Computed values

Formula	Symmetry	Case	Theory	Remark	Result
Al1 Cu3(11-20) surface	P3m1	slab thickness = 5.3 Å	HSE06	doubtful: it includes the strain energy of another functional's geometry	γ_surf 1.4 J m-2
TaW3S7Se	Pm	neutral Se-on-S antisite (site 2 of 7), 24-atom cell, from the pure elements	PET-MAD-S 1.6 (machine-learned potential)	doubtful: it includes the strain energy of another functional's geometry	formation energy 0.5 eV